Crystal; Case; Functional; Remark; Result
bare Mo(110); P atom (bonded to 3 O and C) of intact adsorbed BuPO3H2, coverage 0.65 per nm²; PBEsol ΔSCF on r2SCAN+rVV10 geometries; its lab check passed, but had no case like this; core-level P 2p3/2 binding energy (from the Fermi level, calibrated to one measured line) 134.09 eV
HfO2/SiO2 on (001) Si0.5Ge0.5 coherently strained to silicon; "added P atom (bonded to 1 O at 1.66 Å, 1 Si at 2.29 Å and 1 Ge at 2.34 Å; 0.5 Å into the Si0.5Ge0.5 from the Si0.5Ge0.5/SiO2 interface at the channel's upper face) at a Si dangling bond (backed by one Ge, one O and one Si) with P in place of the Si (charge 0; 0.5 Å into the Si0.5Ge0.5 from the Si0.5Ge0.5/SiO2 interface at the channel's upper face) in a stack"; r2SCAN ΔSCF on HSE06 geometries; "atoms' shifts narrowly missed their lab check; one small model of the interface; the alloy is an ordered stand-in"; core-level P 2p3/2 binding energy (from the valence band maximum of Si0.5Ge0.5, calibrated to one measured line) 130.16 eV
bare GaAs(110) surface; P atom (bonded to 3 H, and to Ga of the surface) of intact adsorbed PH3, adsorbed at a surface density of 0.74 × 10¹⁴ per cm²; r2SCAN ΔSCF on r2SCAN+rVV10 geometries; its lab check passed, but had no case like this; core-level P 2p3/2 binding energy (from the vacuum level of the adsorbate-free surface, calibrated to one measured line) 136.42 eV